At the scalar-relativistic PBE0 level, the isolated neutral B–Na diatomic system (lowest electronic state found, head-on collision, vs. center-of-mass energy) (remark: not checked against measurements) shows a distance of closest approach (at 1000 eV) of 0.2342 Å and a distance of closest approach (at 3000 eV) of 0.1268 Å. At the PBEsol on r2SCAN+rVV10 geometries level, Sc/F co-doped SrHfO$_3$ perovskite (1 Sc replacing Hf and 1 F replacing O per 8 f.u.) (most stable configuration found, fully relaxed, P1 symmetry, pseudocubic a ≤ b ≤ c) (remark: not checked against measurements) shows a mean Born effective charge of Sr along a of 2.50 e, a mean Born effective charge of Sr along b of 2.50 e, a mean Born effective charge of Sr along c of 2.51 e, a mean Born effective charge of Hf along a of 5.67 e, a mean Born effective charge of Hf along b of 5.54 e and a mean Born effective charge of Hf along c of 5.65 e. At the LDA level, Sc/Ta co-doped tetragonal Hf$_{0.5}$Zr$_{0.5}$O$_2$ (P42/nmc) with 6.25% Sc and 6.25% Ta on the cation sites (stress-free, Hf$_{14}$Zr$_{14}$Sc$_2$Ta$_2$O$_{64}$ SQS supercell, one configuration) (remark: the same calculation in r2SCAN+rVV10 missed its lab check) shows an energy relative to the polar Pca21 phase of 44.3 meV per formula unit. According to scalar-relativistic r2SCAN, the isolated neutral O–Hf diatomic system (lowest electronic state identified) has a highest occupied orbital energy (0.5 Å apart) of -3.23 eV, a highest occupied orbital energy (0.6 Å apart) of -4.28 eV, a highest occupied orbital energy (0.7 Å apart) of -3.53 eV, a highest occupied orbital energy (0.8 Å apart) of -2.47 eV, a highest occupied orbital energy (0.9 Å apart) of -3.22 eV and a highest occupied orbital energy (1 Å apart) of -3.03 eV. According to RPBE//rev-vdW-DF2, surface decomposition of N(CH$_3$)$_2$* to CH$_3$NCH$_2$* + H* on the Si termination of Mo$_3$Si(110) (remark: not checked against measurements) has a reaction energy (each species adsorbed separately) of 0.55 eV. According to PBEsol on rescaled r2SCAN geometries, an extra O atom in amorphous W4N (mean over cells, without zero-point energy) (remark: not checked against measurements; the glass itself settled at a site, which makes this unsure; a most stable site has a host atom moved to another place, and a lower one may have been missed; a learned potential made the glass) has a solution energy at the most stable site (per atom, from triplet O2 gas) of -2.83 eV. At the r2SCAN+rVV10 level, Mo-substitutional S in freestanding ML 2H-MoS$_2$ (remark: not checked against measurements) shows a formation energy when neutral (from α-S and bcc Mo) of 6.52 eV, a formation energy when neutral (Mo-rich) of 7.91 eV and a formation energy when neutral (S-rich) of 3.75 eV. According to HSE06, As on Cd's site in zinc-blende CdS (F-43m) (with the pure elements as reservoirs) (remark: not checked against measurements) has a formation energy with Fermi level in mid gap of 2.37 eV, a most stable charge with Fermi level in mid gap of 1 e, a formation energy with Fermi level at valence band top (charge +3) of 0.53 eV and a formation energy with Fermi level at valence band top (charge +1) of 1.31 eV.